Calculated properties

Task: estimate the r2SCAN result for ordered LaGa1.5Al2.5 (space group P-4m2).
Answer: 5d orbital population per La atom (occupied states) 2.2, occupied La 5d band centre relative to EF -2.53 eV, 4f orbital population per La atom (occupied states) 0.2, occupied La 4f band centre relative to EF -1.38 eV, 4s orbital population per Ga atom (occupied states) 1.0 and occupied Ga 4s band centre relative to EF -7.07 eV